Within r2SCAN+D3(BJ), SnAuCa4N2(110) (space group Amm2, #38) (t_film = 5.7 Å) is found to have a VBM depth below vacuum of 2.7 eV.